| crystal | symmetry | case | theory | remark | result |
|---|---|---|---|---|---|
| gas-phase ion-pair formation e⁻ + ScCl2(OMe) → ScCl(OMe)⁺ + Cl⁻ + e⁻ | - | - | r²SCAN-D4//ωB97X-D3(BJ) | not checked against measurements | thermochemical threshold Eth(0 K) 7.95 eV |
| diamond cubic Si | - | germanium interstitial defect, charge +1, spin 1/2, about C3v symmetry, nucleus: Ge with 7 Si at 2.46 to 2.71 Å, part of the defect and with the most spin | r²SCAN on HSE06 geometries | this charge is never the stable one; probably depends on the cell's size; the isotropic part lacks core polarization | ⁷³Ge Fermi contact hyperfine interaction -4.31 MHz; anisotropic ⁷³Ge hyperfine coupling constant b (A∥ = a + 2b) -10.0 MHz |
| one Co atom on free-standing monolayer 1T-PtS2 with one S vacancy in the upper face | - | - | RPBE on r²SCAN+rVV10 geometries | the same calculation in r2SCAN+rVV10 missed its lab check | binding strength at the deepest site, measured from the isolated atom (positive if bound) 3.23 eV; energy of the transition state for crossing the sheet, with the free atom as zero -1.14 eV; energy at the global minimum site vs. adatom on the pristine sheet -1.50 eV; saddle-point energy for permeation through the sheet, relative to an adatom on the pristine sheet 0.59 eV |
| Os | P63/mmc | free-standing 1.78 nm thick (11-20) film, 13 atomic layers, 300 K, current along [1-100] | r2SCAN | not checked against measurements; the relaxation wasn't fully converged; magnetic here, unlike the bulk, perhaps spuriously; functionals differ widely on its moments | ballistic conductance per unit width 14.1 G₀/nm; Sharvin conductance per unit area 0.615 ×10¹⁵ S/m²; (G_bal/A)/(G_bal/A)_bulk 0.547; fraction of bulk conductivity at the same constant scattering time 0.236; G↑/(G↑ + G↓) in the ballistic limit (↑ = majority spin) 51 % |